{"compound": "monoclinic LaScPd₂InGa", "space_group": "P2/c", "system": "(2+2) SL", "method": "DFT-r2SCAN", "mean distance from Ga to its 10 nearest neighbours [Å]": 2.931, "mean distance from In to its 10 nearest neighbours [Å]": 3.055}